DFT results

PET-MAD predicts that a (0001) slab of CaNi3 (space group R-3m, rhombohedral) has a transition-state energy for splitting N2 by a learned potential, which relaxed the structures of -0.36 eV, an adsorption energy of whole N2 by a learned potential, which relaxed the structures of -1.50 eV and an energy of N2's fragments side by side by a learned potential, which relaxed the structures of -0.54 eV. PET-MAD gives a (103) slab of DyNi2Ge2 (space group I4/mmm, tetragonal) a transition-state energy for splitting N2 by a learned potential, which relaxed the structures of 2.25 eV, an adsorption energy of whole N2 by a learned potential, which relaxed the structures of -0.42 eV and an energy of N2's fragments side by side by a learned potential, which relaxed the structures of 1.31 eV. PET-MAD predicts that a (001) slab of LaScGe (space group I4/mmm, tetragonal) has a transition-state energy for splitting N2 by a learned potential, which relaxed the structures of 1.08 eV, an adsorption energy of whole N2 by a learned potential, which relaxed the structures of -0.74 eV and an energy of N2's fragments side by side by a learned potential, which relaxed the structures of -0.76 eV. PET-MAD predicts that a (10-11) slab of CaRu6SiP3 (space group P-6m2, hexagonal) has a transition-state energy for splitting N2 by a learned potential, which relaxed the structures of 0.00 eV, an adsorption energy of whole N2 by a learned potential, which relaxed the structures of -1.25 eV and an energy of N2's fragments side by side by a learned potential, which relaxed the structures of -1.01 eV.